When Zn replacing Sn paired with Ta replacing Sn in tetragonal rutile SnO2 (charge +1, spin 1, about C1 symmetry, nucleus: Sn with 6 O at 2.02 to 2.21 Å, 3.69 Å from the atom with the most spin) is calculated with PBEsol on HSE06 geometries (remark: not a gapped ground state in this method; the isotropic part lacks core polarization), the isotropic ¹¹⁹Sn hyperfine coupling constant A_iso is 85.5 MHz and the axial component b of the tin-119 hyperfine tensor (A∥ = A_iso + 2b) is 2.29 MHz.